Simulation summary

[DFT (r2SCAN)] Hf3Ti9Ga4N2 in Fmmm: mean Hf NN distance = 2.387 Å
[DFT (r2SCAN)] Hf5ZrRuS in P1, triclinic: mean Hf NN distance = 2.490 Å